First-principles data

HSE06+SOC gives electrons in TlSbF6 (space group R-3m) a maximum PF/τ at 300 K of 12 ×10¹⁰ W/(m K² s), a maximum PF/τ at 600 K of 30 ×10¹⁰ W/(m K² s) and a maximum PF/τ at 900 K of 45 ×10¹⁰ W/(m K² s).

HSE06+SOC predicts that electrons in Cs2BeF4 (space group Pnma) has a maximum PF/τ at 300 K of 2.8 ×10¹⁰ W/(m K² s), a maximum PF/τ at 600 K of 7.7 ×10¹⁰ W/(m K² s) and a maximum PF/τ at 900 K of 14 ×10¹⁰ W/(m K² s).

r2SCAN+SOC predicts that electron transport in monoclinic erbium chloride ErCl₃ (space group C2/m, monoclinic) has a maximum PF/τ at 300 K of 15 ×10¹⁰ W/(m K² s), a maximum PF/τ at 600 K of 32 ×10¹⁰ W/(m K² s) and a maximum PF/τ at 900 K of 41 ×10¹⁰ W/(m K² s).

HSE06+SOC gives electron transport in rhombohedral potassium thallium oxide KTlO₂ (space group R3̄m, rhombohedral) a maximum PF/τ at 300 K of 2.3 ×10¹⁰ W/(m K² s), a maximum PF/τ at 600 K of 6.5 ×10¹⁰ W/(m K² s) and a maximum PF/τ at 900 K of 12 ×10¹⁰ W/(m K² s).

HSE06+SOC predicts that electron transport in monoclinic La₄N₂Te₂Se (space group C2/m, monoclinic) has a maximum PF/τ at 300 K of 11 ×10¹⁰ W/(m K² s), a maximum PF/τ at 600 K of 21 ×10¹⁰ W/(m K² s) and a maximum PF/τ at 900 K of 27 ×10¹⁰ W/(m K² s).

HSE06+SOC predicts that holes in the valence band of orthorhombic strontium zirconium oxide SrZrO₃ (space group Imma, orthorhombic) has a maximum PF/τ at 300 K of 29 ×10¹⁰ W/(m K² s), a maximum PF/τ at 600 K of 53 ×10¹⁰ W/(m K² s) and a maximum PF/τ at 900 K of 65 ×10¹⁰ W/(m K² s).

r2SCAN+SOC gives holes in the valence band of half-Heusler ScNiSb (remark: The undoped crystal's own electrons and holes change the coefficient by 10 μV/K or more up to 10¹⁹ per cm³ at 600 K and up to 10²⁰ at 900 K, and the second set's often at heavier doping and lower temperature too. Those values hang on the gap, and on giving electrons and holes the same relaxation time. HSE06 gives these bands a gap of 0.35 eV) a maximum PF/τ at 300 K of 11 ×10¹⁰ W/(m K² s), a maximum PF/τ at 600 K of 31 ×10¹⁰ W/(m K² s) and a maximum PF/τ at 900 K of 55 ×10¹⁰ W/(m K² s).

r2SCAN+SOC gives electron transport in tetragonal Ca₄SbAsO (space group I4mm, tetragonal) a maximum S²σ/τ at 600 K for abs(S) ≥ 100 μV/K of 7.7 ×10¹⁰ W/(m K² s) and a maximum S²σ/τ at 900 K for abs(S) ≥ 100 μV/K of 15 ×10¹⁰ W/(m K² s).

HSE06+SOC predicts that electron transport in orthorhombic Bi₄Se₃S₃ (space group Pmc2₁, orthorhombic) has a maximum PF/τ at 300 K of 6.3 ×10¹⁰ W/(m K² s), a maximum PF/τ at 600 K of 12 ×10¹⁰ W/(m K² s) and a maximum PF/τ at 900 K of 17 ×10¹⁰ W/(m K² s).

r2SCAN+SOC predicts that electron transport in orthorhombic potassium sodium aluminum phosphide K₂NaAlP₂ (space group Ibam, orthorhombic) has a maximum PF/τ at 300 K of 8.2 ×10¹⁰ W/(m K² s), a maximum PF/τ at 600 K of 25 ×10¹⁰ W/(m K² s) and a maximum PF/τ at 900 K of 42 ×10¹⁰ W/(m K² s).

r2SCAN+SOC predicts that electron transport in hexagonal LaSeF (space group P6₃/mmc, hexagonal) has a maximum S²σ/τ at 900 K for abs(S) ≥ 100 μV/K of 13 ×10¹⁰ W/(m K² s).

HSE06+SOC predicts that holes in SrSnS2 (space group P21/c) has a maximum PF/τ at 300 K of 5.8 ×10¹⁰ W/(m K² s), a maximum PF/τ at 600 K of 17 ×10¹⁰ W/(m K² s) and a maximum PF/τ at 900 K of 29 ×10¹⁰ W/(m K² s).

r2SCAN+SOC gives electrons in GaS (space group P-6m2) a maximum PF/τ at 300 K of 23 ×10¹⁰ W/(m K² s), a maximum PF/τ at 600 K of 48 ×10¹⁰ W/(m K² s) and a maximum PF/τ at 900 K of 77 ×10¹⁰ W/(m K² s).

HSE06+SOC predicts that holes in the valence band of cubic Pd₃Ga₇ intermetallic (space group Im3̄m, cubic) has a maximum PF/τ at 300 K of 0.30 ×10¹⁰ W/(m K² s), a maximum PF/τ at 600 K of 0.19 ×10¹⁰ W/(m K² s) and a maximum PF/τ at 900 K of 0.83 ×10¹⁰ W/(m K² s).

r2SCAN+SOC predicts that holes in the valence band of orthorhombic bismuth indium telluride BiInTe (space group Pnma, orthorhombic) (remark: The undoped crystal's own electrons and holes change the coefficient by 10 μV/K or more up to 10¹⁹ per cm³ at 600 K and up to 10²⁰ at 900 K, and the second set's often at heavier doping and lower temperature too. Those values, of which some even have their sign reversed, hang on the gap, and on giving electrons and holes the same relaxation time. r2SCAN usually makes a gap too narrow. HSE06 gives these bands a gap of 0.37 eV) has a maximum PF/τ at 300 K of 7.5 ×10¹⁰ W/(m K² s), a maximum PF/τ at 600 K of 17 ×10¹⁰ W/(m K² s) and a maximum PF/τ at 900 K of 23 ×10¹⁰ W/(m K² s).

HSE06+SOC predicts that electron transport in hexagonal WSeS (space group P6̄m2, hexagonal) has a maximum S²σ/τ at 600 K for abs(S) ≥ 100 μV/K of 17 ×10¹⁰ W/(m K² s) and a maximum S²σ/τ at 900 K for abs(S) ≥ 100 μV/K of 33 ×10¹⁰ W/(m K² s).